DFT results

1. alpha-quartz SiO₂ (space group P3₂21, no. 154), [0001] axis strained uniaxially by +1%: Vashishta (force field) strain energy 0.249 meV/atom, σ (uniaxial, tension positive) 0.610 GPa
2. LiPt2Sn (space group P63/mmc), +1.5% biaxial strain in the (0001) plane, other dimensions held: r²SCAN strain energy 7.597 meV/atom, average of the two in-plane principal stresses (tension taken as positive) 4.523 GPa
3. In₄PAs₂Sb (space group Amm2, no. 38), [010] axis strained uniaxially by -0.8%: PBE strain energy 0.412 meV/atom, σ (uniaxial, tension positive) -0.536 GPa
4. Na₂SrGeS₄ (space group I4̄2m, no. 121), [001] axis strained uniaxially by +1.5%: r²SCAN strain energy 0.749 meV/atom, σ (uniaxial, tension positive) 0.713 GPa